DFT results

crystal & symmetry & functional & bulk modulus [GPa] \\
\hline
CaLu$_2$Te$_4$ & P2/m & r2SCAN+rVV10 & 38 \\
Mn$_2$Co & I4/mmm & r2SCAN & 123 \\